| Formula | Symmetry | System | Method | Remark | D(E) averaged from about 0.2 eV below to about 0.2 eV above EF [states/eV per atom] |
|---|---|---|---|---|---|
| AuSnBi | F-43m | - | vdW-DF-C09 | doubtful | 0.396 |
| Ca2CuO3 | Immm | (100) surface, 4.8 Å film | DFT (r2SCAN) | - | 0.304 |